Within r2SCAN, Al3 Ge2 Hf3 Pd1 in P-62m, #189 is found to have a Vzz(Hf) of 4.83 ×10²¹ V/m², a hafnium electric field gradient (EFG) asymmetry parameter of 0.78, a magnitude of the Hf quadrupole coupling constant of 394 MHz, a highest nuclear quadrupole resonance frequency of hafnium of 78.9 MHz, a Vzz(Pd) of -2.98 ×10²¹ V/m² and a palladium electric field gradient (EFG) asymmetry parameter of 0.00. Within r²SCAN+rVV10, C12H16CdN2O8 in C2/m is found to have a Vzz(N) of -7.21 ×10²¹ V/m², a nitrogen electric field gradient (EFG) asymmetry parameter of 0.19, a magnitude of the N quadrupole coupling constant of 3.56 MHz, a highest nuclear quadrupole resonance frequency of nitrogen of 2.84 MHz, a Vzz(Cd) of -7.16 ×10²¹ V/m² and a cadmium electric field gradient (EFG) asymmetry parameter of 0.32.